[HISS] an interstitial O2 molecule in amorphous In-Ga-Zn oxide (In:Ga:Zn = 3:1:1) (remark: a learned potential made the glass; not checked against measurements, and a related check on crystals missed): site-to-site standard deviation of the -1/-2 thermodynamic transition level (sites beside voids) = 0.32 eV